## 3C-silicon carbide, Sc substituting for C (ScC), q = +3, off-site relaxation to a geometry resembling Sc_i + neighboring vacancy
DFT (PBEsol) results
remark: from a small supercell, whose images affect the defect strongly
on-site force constant of Sc (softest direction): 5.4 eV/Å²
on-site force constant of Sc (intermediate direction): 12.5 eV/Å²
on-site force constant of Sc (stiffest direction): 26.4 eV/Å²

## monoclinic hafnia, Sc substituting for Hf (ScHf), defect charge of -1
hybrid DFT (HSE06) results
on-site force constant of Sc (softest direction): 14.9 eV/Å²
on-site force constant of Sc (intermediate direction): 16.2 eV/Å²
on-site force constant of Sc (stiffest direction): 16.8 eV/Å²

## ZnInGaO4 [R3m], Sc on Ga's site, ordered model, neutral
hybrid DFT (HSE06) results
on-site force constant of Sc (softest direction): 17.8 eV/Å²
on-site force constant of Sc (intermediate direction): 22.2 eV/Å²
on-site force constant of Sc (stiffest direction): 22.2 eV/Å²

## diamond (carbon), substitutional Sc impurity (ScC), defect charge of +1
hybrid DFT (HSE06) results
remark: rough, as its electronic state depends on the k-points
on-site force constant of Sc (softest direction): 16.5 eV/Å²
on-site force constant of Sc (intermediate direction): 32.4 eV/Å²
on-site force constant of Sc (stiffest direction): 62.4 eV/Å²